| formula | space group | method | remark | result |
|---|---|---|---|---|
| Cs2NaGaCl6 | Fm-3m | DFT-r2SCAN | - | volume 27.5 Å³/atom |
| orthorhombic HfPd5 intermetallic | Cmmm | SevenNet-l3i5 (machine-learned potential) | - | lowest optical phonon at the zone centre (negative if imaginary) 97.97 cm⁻¹ |
| orthorhombic Ti2N2O | Cmc2_1 | PET-OMAD-S (machine-learned potential) | without LO-TO splitting | top optical phonon 854 cm-1 |
| cubic rubidium cadmium zinc fluoride Rb2CdZnF6 | Fm-3m | DFT-PBEsol | - | static permittivity 9.5 |
| AlGaSe5 | I-4 | DFT-r2SCAN | - | density 4.612 g/cm³; mean distance to the nearest neighbour 2.458 Å; lattice constant a 7.423 Å; lattice constant c 6.424 Å; mean distance from the Se site to its first shell of neighbours 2.508 Å |
| trigonal Co2Fe7 intermetallic | P-31m | TM | - | density of states within about 0.2 eV of the Fermi level 1.597 states/eV per atom |
| trigonal SnSrP2O8 | P-3 | DFT-PBEsol | - | bulk modulus 52 GPa |
| tetragonal SrNb2Au2 intermetallic | I4/mmm | DFT-HSE06 | - | density of states within about 0.2 eV of the Fermi level 0.821 states/eV per atom |